First-principles data

| compound | space group | system | theory | surface energy [J/m²] |
|---|---|---|---|---|
| GeAsTe3 | P-31m | (10-13) surface, Te-terminated, with Te, half a plane of Ge, Te, As, Te and Te beneath | r2SCAN+rVV10 | 0.26 |
| LaOs2B2 | Fddd | (001) surface, ending in Os over LaB2 | r2SCAN | 2.26 |
| double perovskite Ca2InNbO6 | - | (0 1 0) surface, O-terminated, with O beneath | r2SCAN | 1.41 |
| FeSn2 | I4/mcm | (100) surface, ending in Sn over Fe | r2SCAN | 0.97 |
| Cu3Si | I4/mmm | (1 0 1) surface, terminated by half a plane of Cu, with Si, Cu and Cu beneath | r2SCAN | 1.57 |
| B2 TiRu | - | (1 1 1) surface, terminated by half a plane of Ru, with Ti beneath | r2SCAN | 3.10 |
| Nb2V3Cr | R-3m | (01-12) surface, terminated by half a plane of V, with Nb beneath | r2SCAN | 3.12 |
| ZrRh4Zn2Ga | P4/mmm | (1 0 1) surface, terminated by half a plane of Zn, with Rh beneath | r2SCAN | 2.25 |